{"formula": "Sc4Ir7Si6", "sg": "Im-3m", "xc": "PBEsol + SOC", "plasma energy [eV]": 2.5, "root mean square Fermi speed [×10⁶ m/s]": 0.28, "coupling weighted logarithmic mean phonon energy [meV]": 20, "coupling weighted root mean square phonon energy [meV]": 25, "lambda times mean square phonon energy [meV²]": 210, "phonon energy below which half of lambda lies [meV]": 18}
{"formula": "orthorhombic Nd3RuO7", "sg": "Amm2", "case": "at a temperature of 300 K", "xc": "r2SCAN meta-GGA", "cubic forces at classical thermal displacements percent of harmonic": 15, "four phonon percent of heat carrying phonons scattering": 19, "tunnelling percent of conductivity": 31}
{"formula": "NbO2", "sg": "P-1", "case": "at 300 K", "xc": "r2SCAN meta-GGA", "cubic forces at classical thermal displacements percent of harmonic": 15, "four phonon percent of heat carrying phonons scattering": 5, "tunnelling percent of conductivity": 3}
{"formula": "orthorhombic Ag5VO4F2", "sg": "Amm2", "xc": "r2SCAN meta-GGA", "non-polar reference's energy above the crystal [meV/atom]": 415}